First-principles data

According to HSE06 hybrid DFT, the (001) surface of Ir2Ni8Zn [C2/m] (10.9 Å film) has a workfunction of 4.48 eV.